Simulation summary

| formula | case | method | remark | log10(δD_s / cm³ s⁻¹) at 100 °C along [11-1], stoichiometric crystal | log10(δD_s / cm³ s⁻¹) at 300 °C along [11-1], stoichiometric crystal | log10(δD_s / cm³ s⁻¹) at 400 °C along [11-1], stoichiometric crystal |
|---|---|---|---|---|---|---|
| tungsten adatom on the silicon-terminated (112) face of WSi2 in the C11b structure | top atoms shifted to the lowest form found in the cut's own cell | RPBE + transition-state theory with r²SCAN vibrations | the same calculation in r2SCAN missed its lab check on pure metals' adatoms; its lowest form is W on Si's site plus Si adatom; a lower path may exist; may depend on the cell's size; uses lower magnetic states in which it wasn't relaxed; this form of the face wouldn't be stable in equilibrium; may not be converged with the cell's size | -55.8 | -38.9 | -34.2 |